LAK on r2SCAN geometries run on In-Ga-Zn oxide (amorphous, 4:1:1 metal atomic ratio), O atom (bonded to 2 In and 1 Ga; 2.86 Å from the defect) at interstitial H (charge +1; as a hydroxyl; nearest metals Zn at 2.4 Å, Zn at 2.5 Å, In at 2.6 Å, Ga at 2.6 Å and Ga at 2.8 Å) (remark: such values missed their lab check; a learned potential made the glass) finished: ¹⁷O quadrupole coupling constant (C_Q) = 4.08 MHz
HSE06 on r2SCAN geometries run on In-Ga-Zn oxide (amorphous, 5:1:3 metal atomic ratio), O atom (bonded to 1 In, 1 Ga and 1 Zn; to 2 In, 1 Ga and 1 Zn without the defect; 3.50 Å from the defect) at interstitial H (charge -1; as a hydroxyl; nearest metals Zn at 2.5 Å, Zn at 2.8 Å, In at 2.8 Å, In at 2.8 Å and Zn at 2.8 Å) (remark: such values missed their lab check; a learned potential made the glass; it may ionize in a larger cell; metals trap two of the electrons, and in HSE06 such forms are almost never as stable as charge +1; includes a lasting rearrangement of the glass) finished: ¹⁷O quadrupole coupling constant (C_Q) = 3.14 MHz
HSE06 on r2SCAN geometries run on amorphous In-Ga-Zn oxide (In:Ga:Zn = 1:4:1), O atom (neighbours Ga at 1.85 Å (which has 4 O), In at 2.06 Å (4 O), Zn at 2.06 Å (4 O); 3.37 Å from the defect) at an O vacancy (charge +2; the missing O was bonded to 1 In, 1 Ga and 1 Zn; nearest metals Ga at 2.0 Å, Zn at 2.3 Å, In at 2.8 Å, Ga at 3.1 Å and Zn at 3.1 Å) (remark: such values missed their lab check; a learned potential made the glass; includes a lasting rearrangement of the glass) finished: ¹⁷O quadrupole coupling constant (C_Q) = 6.13 MHz, asymmetry parameter η of the electric field gradient tensor = 0.32
HSE06 on r2SCAN geometries run on amorphous In-Zn oxide (In:Zn = 1:5), O atom (bonded to 4 Zn; 3.16 Å from the defect) at an O vacancy holding one H (charge +1; as H on metal; the missing O was bonded to 4 Zn; nearest metals Zn at 1.9 Å, Zn at 2.0 Å, Zn at 2.1 Å, Zn at 2.1 Å and Zn at 3.5 Å) (remark: such values missed their lab check; a learned potential made the glass) finished: ¹⁷O quadrupole coupling constant (C_Q) = -2.20 MHz